First-principles data

beta-silicon nitride, interstitial Ta (Ta(i)), charge -2, spin 1/2, about C1 symmetry, nucleus: N with 3 Si at 1.73 to 1.74 Å, 3.4 Å from the atom with the most spin by DD-PBE0 on HSE06 geometries (remark: a lower, rearranged state exists) → isotropic ¹⁴N hyperfine coupling a 3.02 MHz, axial ¹⁴N hyperfine coupling b (A∥ = a + 2b) 0.62 MHz, quadrupole coupling eQVzz/h of ¹⁴N -2.40 MHz, net spin on the atom (in its Voronoi cell) 0.024 electrons
gallium nitride (GaN), Na substitutional on Ga (Na(Ga)), charge 0, spin 1, about Cs symmetry, nucleus: N with 3 Ga at 1.94 to 1.96 Å and 1 Na at 2.25 Å, with the most spin, mean of 2 alike by r2SCAN on HSE06 geometries (remark: in a test radical the isotropic part was over 25% off the all-electron value) → isotropic ¹⁴N hyperfine coupling a 22.7 MHz, axial ¹⁴N hyperfine coupling b (A∥ = a + 2b) 16.3 MHz
Si2N2O (space group Cmc21), B on Si's site, charge 0, spin 1/2, about C1 symmetry, nucleus: N with 3 Si at 1.71 to 1.75 Å, 2.83 Å from the atom with the most spin by r2SCAN on HSE06 geometries (remark: in a test radical the isotropic part was over 25% off the all-electron value) → isotropic ¹⁴N hyperfine coupling a 4.38 MHz, axial ¹⁴N hyperfine coupling b (A∥ = a + 2b) 2.19 MHz
aluminum nitride (AlN), Si substitutional on Al (Si(Al)), charge 0, spin 1/2, about Cs symmetry, nucleus: N with 4 Al at 1.87 to 1.88 Å, 3.52 Å from the atom with the most spin by PBEsol on HSE06 geometries (remark: this charge is never the stable one) → isotropic ¹⁴N hyperfine coupling a 25.7 MHz, axial ¹⁴N hyperfine coupling b (A∥ = a + 2b) 0.88 MHz, quadrupole coupling eQVzz/h of ¹⁴N -0.23 MHz, net spin on the atom (in its Voronoi cell) 0.033 electrons